| Formula | Space group | System | Theory | Remark | Isotropic hyperfine interaction with the ²⁹Si nucleus [MHz] | A_dip(²⁹Si) (A∥ = A_iso + 2A_dip) [MHz] |
|---|---|---|---|---|---|---|
| diamond cubic Si | Fd-3m, #227 | Ni_{Si}, charge -1, spin 1/2, about Cs symmetry, nucleus: Si with 4 Si at 2.36 to 2.39 Å, 3.86 Å from the atom with the most spin, mean of 2 alike | HSE | not the lowest state that a search found; the ground state is unsure; the isotropic part lacks core polarization | 7.22 | 0.91 |